[PBE+D3(BJ)] portlandite (CaH₂O₂), two-dimensional crystal, 2 layers: directionally averaged hole effective mass (harmonic mean) = 1.259 m₀
[AM05] Sr2NF (R-3m) (remark: doubtful): directionally averaged hole effective mass (harmonic mean) = 2.734 m₀
[optB86b-vdW] InAl₂Sc₃N₆ (No. 8): directionally averaged hole effective mass (harmonic mean) = 0.604 m₀
[PBE+D3(BJ)] ordered Sb₂Se₁.₅S₁.₅ (No. 31): directionally averaged hole effective mass (harmonic mean) = 1.392 m₀, excess enthalpy over a mechanical mixture of Pnma Sb₂Se₃ and Pnma Sb₂S₃ = 7.478 meV atom⁻¹
[GGA-PBEsol] GaAl₂In₃P₃As₃ (No. 8): directionally averaged hole effective mass (harmonic mean) = 0.127 m₀, Hill-averaged shear modulus GH = 34.88 GPa, Hill-averaged Young's modulus = 89.33 GPa, maximum zone-centre phonon frequency ω_max of the modelled cell = 372.0 cm^-1, excess enthalpy over a mechanical mixture of R3m InAlPAs and R3m InGaPAs = 0.942 meV atom⁻¹
[GGA-PBEsol] TiZrBa₂O₆ (No. 38) (remark: doubtful): directionally averaged hole effective mass (harmonic mean) = 1.282 m₀
[rev-vdW-DF2] ordered W₀.₅Mo₀.₅O₃ (No. 6) (remark: doubtful): directionally averaged hole effective mass (harmonic mean) = 1.774 m₀
[revPBE] TiGeN2O (Cc): directionally averaged hole effective mass (harmonic mean) = 2.017 m₀
[GFN1-xTB (tight binding)] B6P5N (P31m): directionally averaged hole effective mass (harmonic mean) = 0.369 m₀, Hill-averaged shear modulus GH = 155.9 GPa, Hill-averaged Young's modulus = 365.9 GPa, maximum zone-centre phonon frequency ω_max of the modelled cell = 843.0 cm^-1, excess enthalpy over a mechanical mixture of P63mc BN and P63mc BP = 139.8 meV atom⁻¹, Voigt-Reuss-Hill Poisson ratio ν_VRH = 0.173
[rVV10] 3R-molybdenum(IV) selenide, two-dimensional crystal, 2 layers: directionally averaged hole effective mass (harmonic mean) = 1.330 m₀
[GGA-PBEsol] ordered AlP₀.₄As₀.₆ (No. 8): directionally averaged hole effective mass (harmonic mean) = 0.279 m₀
[LDA] BiTeI (bismuth telluride iodide) (No. 156), two-dimensional crystal, 2 layers: directionally averaged hole effective mass (harmonic mean) = 0.657 m₀
[LDA] bct carbon (No. 139): directionally averaged hole effective mass (harmonic mean) = 0.513 m₀, maximum zone-centre phonon frequency ω_max of the modelled cell = 1343 cm^-1; vs experiment: C (diamond, Fd-3m): hole mass 0.75 m_e (Hall effective mass)
[GGA-PBEsol] Mg₂SiGeO₆ (No. 8): directionally averaged hole effective mass (harmonic mean) = 2.734 m₀, maximum zone-centre phonon frequency ω_max of the modelled cell = 989.6 cm^-1, excess enthalpy over a mechanical mixture of C2/m MgGeO₃ and C2/m MgSiO₃ = 10.62 meV atom⁻¹
[GGA-PBEsol] TiZrPbSrO₆ (No. 6) (remark: doubtful): directionally averaged hole effective mass (harmonic mean) = 1.700 m₀
[GGA-PBEsol] Pd₂Ba₂LiNaH₆ (No. 164): directionally averaged hole effective mass (harmonic mean) = 0.556 m₀, Hill-averaged shear modulus GH = 15.32 GPa, Hill-averaged Young's modulus = 40.90 GPa, maximum zone-centre phonon frequency ω_max of the modelled cell = 1552 cm^-1, Voigt-Reuss-Hill Poisson ratio ν_VRH = 0.335